Computed values

[transition-state theory on r2SCAN+rVV10] amorphous SiO₂ film surface with an areal OH density of 4.1/nm², reaction O-H* + Ir(MeCp)(chd) → O-Ir(chd)* + MeCpH (Ir(MeCp)(chd) = (1,3-cyclohexadiene)(methylcyclopentadienyl)iridium) at a full inhibitor layer of (dimethylamino)trimethylsilane (bound by SiMe3(NMe2) + H* → SiC3H9* + C2H7N; 2.8 per nm²), 1.45 nm² cell, gas at 10 Pa (remark: not checked against measurements; from a constrained structure, not a true saddle; one patch of a glass that a learned potential made; the final products' energy is unknown; the slab has a lower form; with estimated vibrations): log10 of the net rate per site in s⁻¹ at 150 °C, ignoring competing reactions = -39.7, log10 of the net rate per site in s⁻¹ at 250 °C, ignoring competing reactions = -32.3, log10 of the net rate per site in s⁻¹ at 350 °C, ignoring competing reactions = -27.2
[transition-state theory on rev-vdW-DF2//r2SCAN+rVV10] pristine W(110), reaction [C3H2N2]H* + HfCl4 → [C3H2N2]HfCl3* + HCl at a full inhibitor layer of imidazole (bound by imidazole → C3H3N2* + ½ H2; 6.1 per nm²), 1.48 nm² cell, gas at 10 Pa (remark: not checked against measurements; with estimated vibrations): log10 of the net rate per site in s⁻¹ at 150 °C, ignoring competing reactions = -15.9, log10 of the net rate per site in s⁻¹ at 250 °C, ignoring competing reactions = -13.1, log10 of the net rate per site in s⁻¹ at 350 °C, ignoring competing reactions = -11.2
[transition-state theory on r2SCAN+rVV10] bare Ru(0001), reaction Ru(tmm)(CO)3 → Ru(tmm)(CO)2* + CO* (Ru(tmm)(CO)3 = tricarbonyl(trimethylenemethane)ruthenium) at a full inhibitor layer of 1,3-diisopropylimidazol-2-ylidene (bound by IiPr → C9H15N2* + ½ H2; 1.9 per nm²), less one molecule per cell,, 1.57 nm² cell, gas at 10 Pa (remark: not checked against measurements; a higher saddle may lie on the way; the product can fall back, so it assumes a further step that takes 1 s; with estimated vibrations): log10 of the net rate per site in s⁻¹ at 150 °C, ignoring competing reactions = 2.6, log10 of the net rate per site in s⁻¹ at 250 °C, ignoring competing reactions = 2.1, log10 of the net rate per site in s⁻¹ at 350 °C, ignoring competing reactions = 1.8
[transition-state theory on optB88-vdW//r2SCAN+rVV10] pristine Mo(110), reaction [C4H9S]* + Ta(NtBu)(NMe2)3 → NMe2* + [C4H9S]Ta(NtBu)(NMe2)2 (Ta(NtBu)(NMe2)3 = (tert-butylimido)tris(dimethylamido)tantalum) at a full inhibitor layer of butanethiol (bound by BuSH → C4H9S* + ½ H2; 5.9 per nm²), less one molecule per cell,, 1.54 nm² cell, gas at 10 Pa (remark: not checked against measurements; a structure isn't fully relaxed; a surface atom is drawn up, over an unknown barrier; from a constrained structure, not a true saddle; its electronic state is in doubt; the final products' energy is unknown; with estimated vibrations): log10 of the net rate per site in s⁻¹ at 150 °C, ignoring competing reactions = -70.2, log10 of the net rate per site in s⁻¹ at 250 °C, ignoring competing reactions = -58.0, log10 of the net rate per site in s⁻¹ at 350 °C, ignoring competing reactions = -49.7
[transition-state theory on rev-vdW-DF2//r2SCAN+rVV10] pristine Cu(111), reaction Ru(dmpd)2 → Ru(dmpd)* + dmpd* (Ru(dmpd)2 = bis(2,4-dimethylpentadienyl)ruthenium) at a full inhibitor layer of butanethiol (bound by BuSH → C4H9S* + ½ H2; 6.1 per nm²), 1.48 nm² cell, gas at 10 Pa (remark: not checked against measurements; a surface atom is drawn up, over an unknown barrier; from a constrained structure, not a true saddle; the final products' energy is unknown; with estimated vibrations): log10 of the net rate per site in s⁻¹ at 150 °C, ignoring competing reactions = -46.0, log10 of the net rate per site in s⁻¹ at 250 °C, ignoring competing reactions = -37.4, log10 of the net rate per site in s⁻¹ at 350 °C, ignoring competing reactions = -31.5
[transition-state theory on rev-vdW-DF2//r2SCAN+rVV10] amorphous WO3 with 4.1 OH per nm² (a model of tungsten's native oxide), carrying the product of O-H* + Ru(dmbd)(CO)3 → O-Ru(CO)3(dmbd·H)*, reaction Ru(CO)3(dmbd·H)* + H2 → RuH(CO)3* + dmbd·H2, 1.46 nm² cell, gas at 10 Pa (remark: not checked against measurements; a higher saddle may lie on the way; one patch of a glass that a learned potential made): log10 of the net rate per site in s⁻¹ at 150 °C, ignoring competing reactions = -9.2, log10 of the net rate per site in s⁻¹ at 250 °C, ignoring competing reactions = -6.7, log10 of the net rate per site in s⁻¹ at 350 °C, ignoring competing reactions = -5.0, log10 of the net rate per site in s⁻¹ at 450 °C, ignoring competing reactions = -3.7
[transition-state theory on rev-vdW-DF2//r2SCAN+rVV10] amorphous HfO₂ film surface with an areal OH density of 6.7/nm², reaction O-H* + HfCl4 → O-HfCl3* + HCl at a full inhibitor layer of benzotriazole (bound by benzotriazole + OH* → C6H4N3* + H2O; 4.2 per nm²), less one molecule per cell,, 1.19 nm² cell, gas at 10 Pa (remark: not checked against measurements; an unconfirmed saddle; one patch of a glass that a learned potential made; with estimated vibrations): log10 of the net rate per site in s⁻¹ at 150 °C, ignoring competing reactions = -4.7, log10 of the net rate per site in s⁻¹ at 250 °C, ignoring competing reactions = -4.1, log10 of the net rate per site in s⁻¹ at 350 °C, ignoring competing reactions = -3.8
[transition-state theory on HSE06-D3(BJ)//r2SCAN+rVV10] amorphous Al₂O₃ film surface with an areal OH density of 7.2/nm², reaction O-H* + WCl5 → O-WCl4* + HCl at a full inhibitor layer of acetylacetone (enol) (bound by Hacac + OH* → C5H7O2* + H2O; 3.6 per nm²), less one molecule per cell,, 1.11 nm² cell, gas at 10 Pa (remark: not checked against measurements; a product has no bond to the surface, and might desorb; a surface atom is drawn up, over an unknown barrier; from a constrained structure, not a true saddle; one patch of a glass that a learned potential made; the slab has a lower form; the top may be a constrained point on the way into the layer; with estimated vibrations): log10 of the net rate per site in s⁻¹ at 250 °C, ignoring competing reactions = 4.1, log10 of the net rate per site in s⁻¹ at 400 °C, ignoring competing reactions = 3.8, log10 of the net rate per site in s⁻¹ at 550 °C, ignoring competing reactions = 3.3
[transition-state theory on rev-vdW-DF2//r2SCAN+rVV10] a-Si₃N₄ with an areal density of 4.3 per nm² for NH₂ and 4.3 per nm² for NH, reaction N-H* + Ir(MeCp)(chd) → N-Ir(chd)* + MeCpH (Ir(MeCp)(chd) = (1,3-cyclohexadiene)(methylcyclopentadienyl)iridium), 1.16 nm² cell, gas at 10 Pa (remark: this method missed its lab check on sticking probabilities; a higher saddle may lie on the way; includes a surface proton's move; its edge-sharing tetrahedra may be unusually reactive; one patch of a glass that a learned potential made; the slab has a lower form): log10 of the net rate per site in s⁻¹ at 150 °C, ignoring competing reactions = -13.0, log10 of the net rate per site in s⁻¹ at 250 °C, ignoring competing reactions = -11.0, log10 of the net rate per site in s⁻¹ at 350 °C, ignoring competing reactions = -9.6, log10 of the net rate per site in s⁻¹ at 450 °C, ignoring competing reactions = -8.5
[transition-state theory on r2SCAN+rVV10] a-Ta₂O₅ (4.7 OH/nm²) bearing O-MoOCl₃* from O-H* + MoOCl₄ → O-MoOCl₃* + HCl, reaction MoOCl3* + H2 → MoHOCl2* + HCl, 1.27 nm² cell, gas at 10 Pa (remark: not checked against measurements; a lower path may exist; one patch of a glass that a learned potential made; the precursor's own reaction is doubtful; the slab has a lower form): log10 of the net rate per site in s⁻¹ at 150 °C, ignoring competing reactions = -8.8, log10 of the net rate per site in s⁻¹ at 250 °C, ignoring competing reactions = -6.7, log10 of the net rate per site in s⁻¹ at 350 °C, ignoring competing reactions = -5.2, log10 of the net rate per site in s⁻¹ at 450 °C, ignoring competing reactions = -4.1
[transition-state theory on r2SCAN+rVV10] hydroxylated wurtzite ZnO(0001) (5.6 bridging OH/nm²), reaction [C6H6N]* + Hf(NMe2)4 → NMe2* + [C6H6N]Hf(NMe2)3 (Hf(NMe2)4 = tetrakis(dimethylamido)hafnium) at a full inhibitor layer of aniline (bound by aniline + OH* → C6H6N* + H2O; 4.9 per nm²), less one molecule per cell,, 1.44 nm² cell, gas at 10 Pa (remark: not checked against measurements; a higher saddle may lie on the way; a surface atom is drawn up, over an unknown barrier; in the adsorbed product the ligand only bridges to the surface; no saddle was found; other bonds change too; the polar slab has an unscreened field; the products lie above the transition state; with estimated vibrations): log10 of the net rate per site in s⁻¹ at 150 °C, ignoring competing reactions = -34.9, log10 of the net rate per site in s⁻¹ at 250 °C, ignoring competing reactions = -27.7, log10 of the net rate per site in s⁻¹ at 350 °C, ignoring competing reactions = -22.9
[transition-state theory on optB88-vdW//r2SCAN+rVV10] pristine Rh(111), reaction MoO2Cl2 → MoOCl2* + O* at a full inhibitor layer of (dimethylamino)trimethylsilane (bound by SiMe3(NMe2) → SiC5H14N* + ½ H2; 2.0 per nm²), 0.99 nm² cell, gas at 10 Pa (remark: not checked against measurements; its electronic state is in doubt; r2SCAN+rVV10's magnetism here may be an artefact; the inhibitors move aside, over an unknown barrier; the product can fall back, so it assumes a further step that takes 1 s; with estimated vibrations): log10 of the net rate per site in s⁻¹ at 250 °C, ignoring competing reactions = -4.2, log10 of the net rate per site in s⁻¹ at 400 °C, ignoring competing reactions = -4.3, log10 of the net rate per site in s⁻¹ at 550 °C, ignoring competing reactions = -5.8
[transition-state theory on r2SCAN+rVV10] disordered RuO₂ layer on Ru(0001), with 3.8 OH per nm² (a model of ruthenium's native oxide), reaction [C5H7O2]* + Ru(tmm)(CO)3 → [C5H7O2]Ru(tmm)(CO)2* + CO (Ru(tmm)(CO)3 = tricarbonyl(trimethylenemethane)ruthenium) at a full inhibitor layer of acetylacetone (enol) (bound by Hacac + OH* → C5H7O2* + H2O; 2.5 per nm²), less one molecule per cell,, 1.57 nm² cell, gas at 10 Pa (remark: not checked against measurements; a structure isn't fully relaxed; an upper limit; from a constrained structure, not a true saddle; one patch of a glass that a learned potential made; the final products' energy is unknown; the true top may be higher; with estimated vibrations): log10 of the net rate per site in s⁻¹ at 150 °C, ignoring competing reactions = -26.1, log10 of the net rate per site in s⁻¹ at 250 °C, ignoring competing reactions = -21.4, log10 of the net rate per site in s⁻¹ at 350 °C, ignoring competing reactions = -18.1
[transition-state theory on ωB97M-V//r2SCAN+rVV10] SiC (4H polytype, (0001) surface, one OH bound to each top Si), reaction O-H* + HfCp(NMe2)3 → O-Hf(NMe2)3* + CpH (HfCp(NMe2)3 = (cyclopentadienyl)tris(dimethylamido)hafnium), 0.98 nm² cell, gas at 10 Pa (remark: r2SCAN+rVV10 missed its lab check on sticking probabilities; on the hexagonally stacked one of this polytype's two terraces; other bonds change too; the saddle may be that of another motion; with estimated vibrations): log10 of the net rate per site in s⁻¹ at 150 °C, ignoring competing reactions = -19.5, log10 of the net rate per site in s⁻¹ at 250 °C, ignoring competing reactions = -16.5, log10 of the net rate per site in s⁻¹ at 350 °C, ignoring competing reactions = -14.5, log10 of the net rate per site in s⁻¹ at 450 °C, ignoring competing reactions = -13.0
[transition-state theory on r2SCAN+rVV10] wurtzite CoO(0001) with 5.7 bridging OH per nm² (a model of cobalt's native oxide), reaction C3H9OSi* + H2O → C3H10OSi + OH* at a full inhibitor layer of (dimethylamino)trimethylsilane (bound by SiMe3(NMe2) + H* → SiC3H9* + C2H7N; 2.8 per nm²), 1.40 nm² cell, gas at 10 Pa (remark: this method missed its lab check on layers' densities and losses; a higher saddle may lie on the way; includes a rearrangement of the surface; the saddle may be that of another motion; the top comes before the co-reactant splits): log10 of the net rate per site in s⁻¹ at 150 °C, ignoring competing reactions = -3.2, log10 of the net rate per site in s⁻¹ at 250 °C, ignoring competing reactions = -2.1, log10 of the net rate per site in s⁻¹ at 350 °C, ignoring competing reactions = -1.7, log10 of the net rate per site in s⁻¹ at 450 °C, ignoring competing reactions = -1.4
[transition-state theory on optB88-vdW//r2SCAN+rVV10] Si0.5Ge0.5(100), with OH on each dimer's Si and H on its Ge, on alternate sides of the row, reaction O-H* + RuO4 → O-RuO3(OH)*, 1.22 nm² cell, gas at 10 Pa (remark: r2SCAN+rVV10 missed its lab check on sticking probabilities; a lower path may exist; a lower, reacted state exists; an electron probably moves on adsorption; one random arrangement of the alloy; the product can fall back, so it assumes a further step that takes 1 s; with estimated vibrations): log10 of the net rate per site in s⁻¹ at 150 °C, ignoring competing reactions = -5.5, log10 of the net rate per site in s⁻¹ at 250 °C, ignoring competing reactions = -7.0, log10 of the net rate per site in s⁻¹ at 350 °C, ignoring competing reactions = -8.1, log10 of the net rate per site in s⁻¹ at 450 °C, ignoring competing reactions = -8.8
[transition-state theory on r2SCAN+rVV10] p(2×2) asymmetric-dimer structure of clean Ge(100), reaction Si2H6 → SiH2(SiH3)* + H*, 1.28 nm² cell, gas at 10 Pa (remark: this method missed its lab check on sticking probabilities; a lower path may exist; the product can fall back, so it assumes a further step that takes 1 s; the product may have a lower form): log10 of the net rate per site in s⁻¹ at 150 °C, ignoring competing reactions = 1.6, log10 of the net rate per site in s⁻¹ at 250 °C, ignoring competing reactions = 1.3, log10 of the net rate per site in s⁻¹ at 350 °C, ignoring competing reactions = 0.1, log10 of the net rate per site in s⁻¹ at 450 °C, ignoring competing reactions = -1.5
[transition-state theory on r2SCAN+rVV10] bare TiN(100), reaction [C2H2N3]* + Mo(CO)6 → [C2H2N3]Mo(CO)5* + CO at a full inhibitor layer of 1,2,4-triazole (bound by triazole → C2H2N3* + ½ H2; 5.6 per nm²), less one molecule per cell,, 1.78 nm² cell, gas at 10 Pa (remark: not checked against measurements; from a constrained structure, not a true saddle; with estimated vibrations): log10 of the net rate per site in s⁻¹ at 150 °C, ignoring competing reactions = -10.0, log10 of the net rate per site in s⁻¹ at 250 °C, ignoring competing reactions = -8.4, log10 of the net rate per site in s⁻¹ at 350 °C, ignoring competing reactions = -7.4
[transition-state theory on HSE06-D3(BJ)//r2SCAN+rVV10] Si(100)-(2×1), with one NH2 and one H on each dimer, and every NH2 on the same side of the row, reaction Si-H* + Hf(MeCp)2Me(OMe) → Si-Hf(MeCp)2(OMe)* + CH4 (Hf(MeCp)2Me(OMe) = methoxo(methyl)bis(methylcyclopentadienyl)hafnium), 1.18 nm² cell, gas at 10 Pa (remark: r2SCAN+rVV10 missed its lab check on sticking probabilities; crowded by its periodic images; with estimated vibrations): log10 of the net rate per site in s⁻¹ at 150 °C, ignoring competing reactions = -10.6, log10 of the net rate per site in s⁻¹ at 250 °C, ignoring competing reactions = -9.4, log10 of the net rate per site in s⁻¹ at 350 °C, ignoring competing reactions = -8.5, log10 of the net rate per site in s⁻¹ at 450 °C, ignoring competing reactions = -7.9
[transition-state theory on optB88-vdW//r2SCAN+rVV10] bare C54-TiSi2(001), reaction Si(nPr)(OMe)3 → C6H15O3Si* + H* (by C-H scission; Si(nPr)(OMe)3 = trimethoxy(propyl)silane), 1.57 nm² cell, gas at 10 Pa (remark: r2SCAN+rVV10 missed its lab check on sticking probabilities; a lower, reacted state exists; assumes that the H is carried off; includes a rearrangement of the surface; the slab has a lower form): log10 of the net rate per site in s⁻¹ at 150 °C, ignoring competing reactions = 0.8, log10 of the net rate per site in s⁻¹ at 250 °C, ignoring competing reactions = 3.1, log10 of the net rate per site in s⁻¹ at 350 °C, ignoring competing reactions = 4.1, log10 of the net rate per site in s⁻¹ at 450 °C, ignoring competing reactions = 3.8
[transition-state theory on r2SCAN+rVV10] hydroxylated monoclinic ZrO₂(1̄11) (4.5 bridging OH per nm²) bearing the product of O-H* + MoOF₄ → O-MoOF₃* + HF, reaction MoOF3* + H2 → MoHF3(OH)*, 1.33 nm² cell, gas at 10 Pa (remark: not checked against measurements; includes a rearrangement of the surface; the product can fall back, so it assumes a further step that takes 1 s; with estimated vibrations): log10 of the net rate per site in s⁻¹ at 150 °C, ignoring competing reactions = -14.1, log10 of the net rate per site in s⁻¹ at 250 °C, ignoring competing reactions = -13.6, log10 of the net rate per site in s⁻¹ at 350 °C, ignoring competing reactions = -13.3, log10 of the net rate per site in s⁻¹ at 450 °C, ignoring competing reactions = -13.0
[transition-state theory on HSE06-D3(BJ)//r2SCAN+rVV10] amorphous InGaZnO₄ film surface with an areal OH density of 6.9/nm², reaction O-H* + RuCp2 → O-Ru(C5H5)* + CpH (RuCp2 = bis(cyclopentadienyl)ruthenium), 1.16 nm² cell, gas at 10 Pa (remark: r2SCAN+rVV10 missed its lab check on sticking probabilities; one patch of a glass that a learned potential made; the product can fall back, so it assumes a further step that takes 1 s; the slab has a lower form; with estimated vibrations): log10 of the net rate per site in s⁻¹ at 150 °C, ignoring competing reactions = -17.0, log10 of the net rate per site in s⁻¹ at 250 °C, ignoring competing reactions = -12.8, log10 of the net rate per site in s⁻¹ at 350 °C, ignoring competing reactions = -10.1, log10 of the net rate per site in s⁻¹ at 450 °C, ignoring competing reactions = -8.5
[transition-state theory on optB88-vdW//r2SCAN+rVV10] pristine Co(0001), reaction CoCp2 → C10H9Co* + H* (by C-H scission; CoCp2 = bis(cyclopentadienyl)cobalt) at a full inhibitor layer of acetic acid (bound by AcOH → C2H3O2* + ½ H2; 6.8 per nm²), less one molecule per cell,, 1.47 nm² cell, gas at 10 Pa (remark: not checked against measurements; assumes that the H is carried off; its electronic state is in doubt; the inhibitors move aside, over an unknown barrier; with estimated vibrations): log10 of the net rate per site in s⁻¹ at 150 °C, ignoring competing reactions = -5.7, log10 of the net rate per site in s⁻¹ at 250 °C, ignoring competing reactions = -4.8, log10 of the net rate per site in s⁻¹ at 350 °C, ignoring competing reactions = -4.3
[transition-state theory on r2SCAN+rVV10] amorphous TiO₂ (4.1 OH per nm²) with Mo(NtBu)2(NMe2)2 chemisorbed at a surface O-H site as O-Mo(NtBu)2(NMe2)* after loss of one dimethylamine molecule, reaction Mo(NtBu)2(NMe2)* + H2 → MoH(NtBu)2* + HNMe2 (with further changes of bonds), 1.46 nm² cell, gas at 10 Pa (remark: not checked against measurements; one patch of a glass that a learned potential made; other bonds change too; the precursor's own reaction is doubtful): log10 of the net rate per site in s⁻¹ at 150 °C, ignoring competing reactions = -2.1, log10 of the net rate per site in s⁻¹ at 250 °C, ignoring competing reactions = -1.4, log10 of the net rate per site in s⁻¹ at 350 °C, ignoring competing reactions = -0.8, log10 of the net rate per site in s⁻¹ at 450 °C, ignoring competing reactions = -0.4
[transition-state theory on r2SCAN+rVV10] pristine Pt(111), reaction HfCp(NMe2)3 → Hf(NMe2)3* + C5H5* (HfCp(NMe2)3 = (cyclopentadienyl)tris(dimethylamido)hafnium), 1.07 nm² cell, gas at 10 Pa (remark: this method missed its lab check on sticking probabilities; a lower path may exist; crowded by its periodic images; its electronic state is in doubt; with estimated vibrations): log10 of the net rate per site in s⁻¹ at 150 °C, ignoring competing reactions = -1.2, log10 of the net rate per site in s⁻¹ at 250 °C, ignoring competing reactions = 1.7, log10 of the net rate per site in s⁻¹ at 350 °C, ignoring competing reactions = 3.5, log10 of the net rate per site in s⁻¹ at 450 °C, ignoring competing reactions = 4.0